Relaxed structures from a DFT study of a free-standing (001) film of 6 cation layers cut from monoclinic (P21/c) ZrO2; 2×1 cell, bare, doped with 1 Al for Zr and 1 interstitial H per 54 Å² cell

They can include metastable forms, forms that only their symmetry keeps from distorting, and reference structures, such as a clean host or a free molecule. Many lattices were held, and may come from another functional. Learned potentials proposed many of the starting structures, and made any amorphous part.

A film (1 Al, 1 H, 48 O and 23 Zr atoms), relaxed in r2SCAN+rVV10:
73
Lattice="10.2594 0 0 0 5.2336 0 0 0 29.6" pbc="T T F"
O 9.277 1.571 6.979
O 6.912 4.416 7.025
O 4.051 4.458 7.051
O 1.082 4.182 7.2
Zr 8.087 0.425 7.998
Zr 5.526 3.468 7.999
Zr 0.13 2.764 8.131
Zr 2.587 4.948 8.266
O 1.684 1.577 8.618
O 6.734 1.832 8.576
O 9.014 4.069 9.135
O 3.928 3.699 9.447
O 3.896 1.029 9.589
O 9.167 1.422 9.652
O 6.387 4.171 9.765
O 1.277 3.915 9.861
Zr 2.652 2.385 10.501
Zr 7.643 2.575 10.468
Zr 10.026 5.085 10.833
Zr 4.845 5.067 10.913
O 1.289 1.126 11.347
O 6.399 1.239 11.326
O 8.456 3.999 11.801
O 3.311 3.941 11.937
O 3.725 1.366 12.206
O 8.837 1.405 12.18
O 0.579 4.246 12.632
O 5.78 4.199 12.63
Zr 7.316 0.319 13.115
Zr 2.166 0.268 13.151
Zr 4.43 2.91 13.544
Zr 9.569 2.89 13.498
O 6.025 1.634 13.992
O 0.92 1.665 13.958
O 2.883 4.027 14.521
O 8.019 4.024 14.473
O 3.297 1.366 14.847
O 8.434 1.357 14.779
O 0.128 3.674 15.331
O 5.281 3.735 15.339
Zr 1.731 2.454 15.803
Zr 6.894 2.471 15.769
Zr 9.132 5.081 16.143
Zr 4.006 5.085 16.184
O 0.533 1.013 16.582
O 5.578 1.155 16.657
O 2.486 3.95 17.111
O 7.573 3.994 17.136
O 8.023 1.422 17.375
O 2.86 1.357 17.557
O 9.978 4.254 17.945
O 4.847 4.286 18.032
Zr 1.311 0.173 18.433
Zr 6.476 0.351 18.43
Zr 3.696 2.841 18.795
Zr 8.679 2.931 18.816
O 0.061 1.603 19.198
O 5.156 1.595 19.377
O 1.988 3.713 19.637
O 7.118 4.082 19.756
O 7.648 1.44 19.951
O 2.29 0.922 20.476
O 9.522 3.635 20.636
O 4.254 3.619 20.853
Al 2.772 4.539 21.029
Zr 0.616 2.218 21.069
Zr 6.135 2.564 21.154
Zr 8.058 5.167 21.495
O 6.406 0.918 22.131
O 9.819 0.918 22.053
O 1.7 3.832 22.283
O 7.285 3.59 22.364
H 1.034 4.453 22.621

A film (1 Al, 1 H, 48 O and 23 Zr atoms), relaxed in r2SCAN+rVV10:
73
Lattice="10.2594 0 0 0 5.2336 0 0 0 30.3" pbc="T T F"
O 9.279 1.538 7
O 6.923 4.387 7.039
O 4.058 4.411 7.06
O 1.09 4.146 7.21
Zr 8.092 0.393 8.023
Zr 5.539 3.436 8.013
Zr 0.137 2.732 8.146
Zr 2.597 4.912 8.275
O 1.69 1.54 8.631
O 6.741 1.802 8.602
O 9.027 4.039 9.155
O 3.945 3.667 9.461
O 3.91 0.995 9.587
O 9.174 1.394 9.675
O 6.405 4.152 9.774
O 1.293 3.884 9.867
Zr 2.666 2.35 10.504
Zr 7.65 2.548 10.49
Zr 10.041 5.053 10.847
Zr 4.859 5.04 10.923
O 1.303 1.094 11.359
O 6.407 1.215 11.355
O 8.469 3.971 11.824
O 3.326 3.912 11.948
O 3.74 1.336 12.197
O 8.844 1.374 12.202
O 0.599 4.204 12.628
O 5.805 4.153 12.626
Zr 7.327 0.284 13.137
Zr 2.183 0.234 13.153
Zr 4.448 2.875 13.547
Zr 9.577 2.868 13.514
O 0.926 1.631 13.964
O 6.02 1.578 14.031
O 2.902 3.982 14.534
O 8.023 3.985 14.504
O 3.315 1.317 14.81
O 8.433 1.32 14.802
O 0.163 3.7 15.303
O 5.309 3.725 15.325
Zr 1.759 2.445 15.764
Zr 6.892 2.433 15.793
Zr 9.133 5.035 16.175
Zr 4.044 5.066 16.202
O 0.455 1.081 16.586
O 5.566 1.161 16.733
O 2.479 3.973 17.127
O 7.574 3.951 17.178
O 2.855 1.415 17.417
O 8.017 1.367 17.393
O 10.058 4.125 17.942
O 4.906 4.191 18.019
Zr 1.324 0.265 18.354
Zr 6.46 0.323 18.486
Zr 3.506 2.929 18.837
Zr 8.691 2.866 18.796
O 10.01 1.266 19.301
O 4.747 1.297 19.534
O 2.268 4.291 19.716
O 7.222 1.746 19.832
O 7.536 4.354 19.81
O 2.179 1.59 19.997
O 4.51 3.746 20.711
O 9.676 3.362 20.841
Zr 3.595 0.32 20.988
Zr 0.334 1.655 21.178
Zr 6.001 2.499 21.275
Al 8.372 4.425 21.427
O 9.189 0.609 21.977
O 4.932 1.125 22.209
O 1.947 0.749 22.371
O 7.216 3.543 22.367
H 1.918 0.507 23.3

A film (1 Al, 1 H, 48 O and 23 Zr atoms), relaxed in r2SCAN+rVV10:
73
Lattice="10.2594 0 0 0 5.2336 0 0 0 30.3" pbc="T T F"
O 9.26 1.488 7.017
O 6.896 4.338 7.059
O 4.032 4.366 7.081
O 1.065 4.097 7.233
Zr 8.07 0.343 8.037
Zr 5.511 3.385 8.031
Zr 0.112 2.683 8.167
Zr 2.572 4.864 8.298
O 6.719 1.753 8.608
O 1.663 1.491 8.659
O 9 3.988 9.171
O 3.915 3.617 9.482
O 3.882 0.946 9.61
O 9.15 1.341 9.694
O 6.374 4.092 9.797
O 1.264 3.837 9.895
Zr 2.638 2.301 10.528
Zr 7.627 2.498 10.503
Zr 4.834 4.991 10.943
Zr 10.011 5.002 10.871
O 1.269 1.05 11.392
O 6.391 1.157 11.35
O 8.442 3.92 11.835
O 3.295 3.865 11.971
O 3.713 1.29 12.217
O 8.824 1.326 12.233
O 5.762 4.134 12.666
O 0.57 4.151 12.663
Zr 2.156 0.185 13.175
Zr 7.302 0.242 13.158
Zr 9.552 2.815 13.541
Zr 4.414 2.829 13.571
O 0.884 1.557 14.021
O 6.025 1.579 13.996
O 8.005 3.944 14.5
O 2.86 3.944 14.563
O 3.287 1.285 14.821
O 8.415 1.275 14.861
O 0.117 3.617 15.37
O 5.255 3.638 15.379
Zr 1.715 2.361 15.815
Zr 6.885 2.406 15.806
Zr 4.009 5.038 16.194
Zr 9.108 4.981 16.213
O 5.622 1.036 16.628
O 0.46 0.982 16.687
O 7.568 3.882 17.149
O 2.442 3.92 17.158
O 2.848 1.368 17.435
O 7.991 1.319 17.528
O 9.968 4.116 18.011
O 4.752 4.359 18.082
Zr 1.368 0.086 18.44
Zr 6.36 0.351 18.508
Zr 3.481 2.889 18.842
Zr 8.682 2.811 18.857
O 5.189 1.835 19.274
O 10.233 1.329 19.397
O 7.24 4.073 19.695
O 1.853 3.715 19.751
O 2.587 1.164 20.001
O 7.509 1.415 20.238
O 9.615 3.528 20.735
O 4.335 4.051 20.78
Zr 0.821 2.069 21.04
Zr 5.956 2.799 21.135
Al 3.681 0.406 21.27
Zr 8.396 5.048 21.326
O 4.973 1.354 21.967
O 9.782 1.03 22.114
O 2.265 0.821 22.344
O 7.117 3.962 22.33
H 2.162 0.663 23.283

A film (1 Al, 1 H, 48 O and 23 Zr atoms), relaxed in r2SCAN+rVV10:
73
Lattice="10.2594 0 0 0 5.2336 0 0 0 29.3" pbc="T T F"
O 9.201 1.45 7.01
O 6.849 4.307 7.028
O 3.986 4.359 7.063
O 1.029 4.041 7.208
Zr 8.004 0.312 8.029
Zr 5.46 3.363 8.001
Zr 0.056 2.648 8.153
Zr 2.517 4.828 8.283
O 6.649 1.724 8.601
O 1.59 1.441 8.66
O 8.953 3.966 9.144
O 3.863 3.573 9.457
O 3.815 0.907 9.61
O 9.079 1.317 9.691
O 6.327 4.081 9.759
O 1.215 3.804 9.873
Zr 2.579 2.266 10.523
Zr 7.552 2.468 10.493
Zr 9.961 4.97 10.846
Zr 4.778 4.948 10.923
O 1.206 1.027 11.395
O 6.322 1.127 11.357
O 8.409 3.872 11.801
O 3.256 3.816 11.949
O 3.652 1.235 12.23
O 8.763 1.267 12.231
O 5.744 4.044 12.602
O 0.54 4.094 12.621
Zr 7.243 0.186 13.147
Zr 2.096 0.141 13.176
Zr 9.521 2.764 13.506
Zr 4.38 2.788 13.55
O 0.833 1.493 14.035
O 5.944 1.479 14.037
O 2.85 3.913 14.531
O 7.986 3.893 14.451
O 8.353 1.234 14.855
O 3.24 1.27 14.88
O 0.113 3.601 15.301
O 5.267 3.651 15.296
Zr 1.676 2.345 15.839
Zr 6.823 2.346 15.818
Zr 9.082 4.931 16.148
Zr 3.986 4.984 16.185
O 0.379 0.979 16.696
O 5.544 1.049 16.742
O 7.624 3.817 17.083
O 2.423 3.9 17.098
O 7.978 1.215 17.522
O 2.683 1.285 17.579
O 10.115 4.022 17.945
O 4.893 4.095 17.91
Al 1.205 0.102 18.097
Zr 6.422 0.134 18.499
Zr 8.957 2.632 18.773
Zr 3.506 2.861 18.777
O 0.134 1.097 19.386
O 4.954 1.396 19.417
O 2.207 4.576 19.478
O 7.4 3.769 19.597
O 7.474 1.113 20.179
H 1.605 4.257 20.173
O 2.59 2.126 20.427
O 4.671 3.902 20.518
O 9.826 3.358 20.68
Zr 3.69 0.402 21.081
Zr 6.1 2.548 21.073
Zr 0.722 1.636 21.26
Zr 8.428 4.759 21.277
O 1.978 0.23 22.027
O 5.043 1.307 22.164
O 9.49 0.829 22.258
O 7.179 3.689 22.29

A film (1 Al, 1 H, 48 O and 23 Zr atoms), relaxed in r2SCAN+rVV10:
73
Lattice="10.2594 0 0 0 5.2336 0 0 0 29.3" pbc="T T F"
O 9.147 1.305 7.002
O 3.945 4.219 7.047
O 6.806 4.163 7.013
O 0.991 3.883 7.186
Zr 7.95 0.169 8.024
Zr 5.414 3.221 7.985
Zr 0.007 2.503 8.138
Zr 2.47 4.679 8.266
O 6.593 1.579 8.605
O 1.533 1.286 8.652
O 8.915 3.831 9.124
O 3.819 3.42 9.436
O 3.764 0.753 9.603
O 9.023 1.181 9.686
O 6.285 3.945 9.743
O 1.177 3.661 9.85
Zr 2.534 2.119 10.51
Zr 7.494 2.319 10.494
Zr 9.922 4.827 10.822
Zr 4.732 4.796 10.913
O 1.154 0.894 11.39
O 6.264 0.984 11.377
O 8.374 3.731 11.781
O 3.227 3.659 11.926
O 3.607 1.08 12.221
O 8.707 1.123 12.226
O 0.515 3.934 12.571
O 5.725 3.858 12.578
Zr 7.208 0.019 13.146
Zr 2.047 5.226 13.164
Zr 4.355 2.627 13.538
Zr 9.488 2.626 13.48
O 0.78 1.34 14.038
O 5.861 1.238 14.103
O 7.967 3.74 14.429
O 2.863 3.781 14.483
O 3.179 1.14 14.854
O 8.329 1.082 14.854
O 0.138 3.531 15.218
O 5.276 3.515 15.295
Zr 6.805 2.149 15.831
Zr 1.627 2.222 15.816
Zr 4.021 4.885 16.124
Zr 9.09 4.791 16.154
O 0.376 0.879 16.73
O 5.383 1.065 16.883
O 7.717 3.535 17.016
O 2.517 3.765 17.032
O 7.817 1.007 17.537
O 2.787 1.242 17.534
O 10.122 3.806 17.826
O 4.814 4.022 17.967
Al 3.633 2.679 18.317
Zr 1.327 5.14 18.425
Zr 6.082 0.235 18.728
Zr 8.723 2.591 18.686
O 10.063 1.074 19.385
O 4.74 1.796 19.532
O 2.354 3.302 19.48
O 7.452 4.075 19.507
O 2.167 0.501 20.217
O 7.447 1.477 20.177
H 2.787 3.75 20.224
O 9.895 3.559 20.452
O 5.056 4.586 20.63
Zr 0.93 2.047 21.034
Zr 8.767 5.17 21.025
Zr 6.353 3.088 21.161
Zr 3.944 0.995 21.292
O 9.973 1.001 22.139
O 2.597 2.288 22.052
O 7.589 4.145 22.215
O 5.385 1.84 22.298

A film (1 Al, 1 H, 48 O and 23 Zr atoms), relaxed in r2SCAN+rVV10:
73
Lattice="10.2594 0 0 0 5.2336 0 0 0 29.3" pbc="T T F"
O 9.219 1.522 7.007
O 4 4.426 7.042
O 6.871 4.388 7.009
O 1.05 4.11 7.191
Zr 8.018 0.386 8.026
Zr 5.479 3.443 7.978
Zr 0.073 2.724 8.142
Zr 2.535 4.902 8.266
O 6.668 1.807 8.582
O 1.602 1.512 8.656
O 8.979 4.043 9.135
O 3.891 3.656 9.443
O 3.841 0.991 9.571
O 9.097 1.393 9.692
O 6.359 4.174 9.729
O 1.244 3.882 9.854
Zr 2.605 2.343 10.496
Zr 7.573 2.557 10.472
Zr 9.982 5.038 10.844
Zr 4.812 5.042 10.898
O 6.363 1.215 11.339
O 1.238 1.099 11.396
O 8.445 3.928 11.792
O 3.283 3.903 11.932
O 3.693 1.319 12.177
O 8.819 1.305 12.254
O 0.583 4.134 12.593
O 5.763 4.156 12.579
Zr 2.136 0.204 13.133
Zr 7.277 0.271 13.161
Zr 9.556 2.823 13.508
Zr 4.433 2.856 13.516
O 6.032 1.646 13.992
O 0.838 1.519 14.053
O 7.967 3.903 14.415
O 2.905 3.96 14.532
O 3.277 1.306 14.766
O 8.285 1.28 14.923
O 0.172 3.722 15.251
O 5.377 3.715 15.272
Al 6.911 2.547 15.42
Zr 1.675 2.38 15.789
Zr 4.011 5.008 16.081
Zr 9.005 4.898 16.185
O 5.694 1.294 16.625
O 0.305 1.163 16.774
H 5.191 2.069 16.921
O 7.745 3.357 16.881
O 2.457 3.946 17.102
O 2.884 1.354 17.339
O 8.039 0.806 17.714
O 4.905 4.17 17.812
O 10.076 3.964 17.915
Zr 1.299 0.195 18.362
Zr 6.355 0.16 18.587
Zr 8.813 2.558 18.648
Zr 3.495 2.977 18.804
O 4.888 1.457 19.399
O 7.336 3.785 19.497
O 10.027 0.942 19.608
O 2.299 4.306 19.736
O 2.23 1.646 19.829
O 7.371 1.169 20.222
O 4.66 3.913 20.495
O 9.745 3.367 20.604
Zr 3.586 0.426 21.013
Zr 6.089 2.589 21.116
Zr 8.475 4.843 21.165
Zr 0.626 1.784 21.3
O 4.993 1.314 22.091
O 2.122 0.816 22.24
O 7.223 3.775 22.213
O 9.53 0.812 22.293

A film (1 Al, 1 H, 48 O and 23 Zr atoms), relaxed in r2SCAN+rVV10:
73
Lattice="10.2594 0 0 0 5.2336 0 0 0 29.3" pbc="T T F"
O 9.16 1.467 7.026
O 6.82 4.348 7.006
O 3.946 4.385 7.044
O 1.002 4.048 7.2
Zr 7.953 0.338 8.047
Zr 5.43 3.402 7.977
Zr 0.014 2.673 8.155
Zr 2.482 4.849 8.272
O 6.612 1.773 8.596
O 1.535 1.451 8.676
O 8.928 3.999 9.142
O 3.842 3.599 9.444
O 3.783 0.934 9.578
O 9.033 1.351 9.714
O 6.31 4.152 9.718
O 1.192 3.835 9.866
Zr 2.551 2.291 10.502
Zr 7.514 2.528 10.488
Zr 9.943 5.003 10.848
Zr 4.756 4.991 10.903
O 6.296 1.178 11.342
O 1.182 1.064 11.415
O 8.392 3.919 11.789
O 3.233 3.855 11.931
O 3.631 1.263 12.183
O 8.754 1.315 12.277
O 0.53 4.108 12.611
O 5.747 4.053 12.555
Zr 7.239 0.225 13.136
Zr 2.075 0.168 13.162
Zr 4.377 2.803 13.499
Zr 9.491 2.824 13.551
O 5.871 1.44 14.026
O 0.785 1.504 14.078
O 8.062 4.057 14.424
O 2.894 3.926 14.522
O 3.225 1.266 14.785
O 8.198 1.369 14.957
O 5.337 3.572 15.266
O 0.167 3.721 15.298
Al 6.623 2.217 15.535
Zr 1.696 2.387 15.784
Zr 4.116 5.019 16.083
Zr 9.024 4.984 16.144
O 0.302 1.121 16.742
O 5.696 1.08 16.666
O 7.512 3.291 16.865
O 2.496 3.964 17.104
H 6.67 3.506 17.319
O 2.836 1.365 17.37
O 8.083 0.823 17.739
O 9.999 3.943 17.901
O 4.984 4.122 17.852
Zr 1.312 0.177 18.352
Zr 6.302 0.297 18.564
Zr 8.845 2.535 18.765
Zr 3.498 2.961 18.766
O 4.867 1.485 19.453
O 7.34 3.841 19.459
O 10.046 0.93 19.638
O 2.296 4.289 19.72
O 2.237 1.635 19.853
O 7.39 1.249 20.219
O 4.637 3.929 20.535
O 9.735 3.351 20.622
Zr 3.595 0.432 21.034
Zr 6.074 2.636 21.135
Zr 8.473 4.879 21.134
Zr 0.658 1.779 21.333
O 4.997 1.341 22.11
O 7.224 3.834 22.202
O 2.125 0.796 22.273
O 9.539 0.809 22.294

A film (1 Al, 1 H, 48 O and 23 Zr atoms), relaxed in r2SCAN+rVV10:
73
Lattice="10.2594 0 0 0 5.2336 0 0 0 29.3" pbc="T T F"
O 9.23 1.529 7.02
O 6.893 4.418 6.989
O 4.027 4.471 7.03
O 1.084 4.1 7.176
Zr 8.018 0.406 8.04
Zr 5.502 3.473 7.958
Zr 0.085 2.74 8.139
Zr 2.552 4.918 8.251
O 6.68 1.845 8.588
O 1.594 1.508 8.666
O 9.006 4.074 9.114
O 3.906 3.662 9.421
O 3.844 0.999 9.568
O 9.094 1.425 9.72
O 6.377 4.22 9.702
O 1.266 3.902 9.848
Zr 2.627 2.358 10.504
Zr 7.572 2.596 10.486
Zr 10.033 5.079 10.815
Zr 4.803 5.04 10.882
O 6.34 1.237 11.318
O 1.258 1.139 11.396
O 8.48 4.004 11.747
O 3.316 3.899 11.93
O 3.725 1.314 12.184
O 8.771 1.413 12.313
O 5.819 4.097 12.526
O 0.623 4.183 12.58
Zr 7.242 0.272 13.084
Zr 2.174 0.235 13.165
Zr 4.459 2.845 13.547
Zr 9.59 2.945 13.489
O 0.858 1.559 14.019
O 6.073 1.568 14.085
O 8.161 4.219 14.384
O 2.94 3.976 14.518
O 3.309 1.314 14.777
O 8.336 1.557 15.173
O 0.167 3.639 15.319
O 5.366 3.635 15.297
H 8.99 1.952 15.781
Zr 1.721 2.349 15.808
Al 6.61 2.35 15.759
Zr 4.083 5.03 16.157
Zr 9.001 4.802 16.287
O 0.326 1.069 16.716
O 5.684 1.089 16.698
O 7.643 3.37 16.939
O 2.461 3.901 17.104
O 2.851 1.301 17.364
O 8.088 0.828 17.752
O 4.88 4.14 17.892
O 10.029 3.905 17.955
Zr 1.298 0.15 18.387
Zr 6.327 0.185 18.546
Zr 8.755 2.534 18.795
Zr 3.502 2.897 18.797
O 4.864 1.39 19.464
O 10.025 0.927 19.63
O 7.288 3.806 19.557
O 2.276 4.235 19.724
O 2.219 1.578 19.846
O 7.379 1.201 20.227
O 4.563 3.797 20.596
O 9.697 3.341 20.664
Zr 3.577 0.356 21.041
Zr 6.048 2.551 21.177
Zr 8.42 4.833 21.211
Zr 0.629 1.754 21.325
O 5.01 1.208 22.128
O 2.108 0.773 22.264
O 9.518 0.794 22.311
O 7.183 3.758 22.264

A film (1 Al, 1 H, 48 O and 23 Zr atoms), relaxed in r2SCAN+rVV10:
73
Lattice="10.2594 0 0 0 5.2336 0 0 0 29.3" pbc="T T F"
O 9.211 1.482 6.987
O 6.873 4.338 6.981
O 4.01 4.404 7.035
O 1.079 4.034 7.165
Zr 8.006 0.346 8.001
Zr 5.481 3.401 7.957
Zr 0.065 2.683 8.124
Zr 2.534 4.851 8.257
O 6.642 1.752 8.584
O 1.566 1.44 8.673
O 8.999 4.038 9.074
O 3.884 3.589 9.427
O 3.821 0.924 9.579
O 9.071 1.376 9.679
O 6.352 4.119 9.706
O 1.247 3.84 9.841
Zr 2.596 2.288 10.491
Zr 7.523 2.482 10.482
Zr 9.988 5.022 10.791
Zr 4.797 4.964 10.895
O 6.351 1.106 11.348
O 1.215 1.089 11.412
O 8.469 3.894 11.706
O 3.275 3.83 11.941
O 3.686 1.241 12.183
O 8.781 1.248 12.24
O 5.777 3.981 12.513
O 0.573 4.125 12.571
Zr 7.31 0.085 13.135
Zr 2.128 0.155 13.143
Zr 9.581 2.775 13.429
Zr 4.429 2.762 13.524
O 5.985 1.398 14.014
O 0.853 1.522 14.046
O 7.871 3.551 14.201
O 2.87 3.896 14.521
O 3.243 1.259 14.787
O 8.394 0.887 14.955
O 5.319 3.643 15.26
O 0.048 3.717 15.274
Zr 6.961 2.302 15.68
Zr 1.64 2.409 15.766
H 7.079 4.756 16.064
Zr 4.019 5.01 16.11
Al 9.385 4.99 16.18
O 5.574 1.051 16.631
O 0.288 1.08 16.71
O 7.648 4.307 16.711
O 2.437 3.967 17.113
O 2.8 1.394 17.361
O 7.806 1.671 17.563
O 9.973 4.081 17.877
O 4.93 4.186 17.911
Zr 1.328 0.229 18.374
Zr 6.406 0.333 18.446
Zr 3.525 2.962 18.767
Zr 8.934 2.703 18.893
O 4.913 1.44 19.421
O 7.401 3.971 19.49
O 10.063 1.054 19.632
O 2.296 4.297 19.712
O 2.267 1.635 19.868
O 7.45 1.296 20.184
O 4.561 3.821 20.614
O 9.799 3.474 20.747
Zr 3.63 0.403 21.018
Zr 6.084 2.61 21.123
Zr 8.443 4.945 21.224
Zr 0.715 1.83 21.369
O 5.092 1.249 22.085
O 7.204 3.832 22.221
O 2.181 0.83 22.28
O 9.562 0.9 22.319
